We ran MACE-MPA-0+D3(BJ) (machine-learned potential) on monoclinic TlCu<sub>3</sub>O<sub>2</sub> (space group P2) and found that its formation energy is -0.44 eV per atom.